Compound  Space group  Theory  Calculated VBM–CBM gap [eV]
ordered Hg0.5Zn0.5Te  P3m1  B1WC  0.66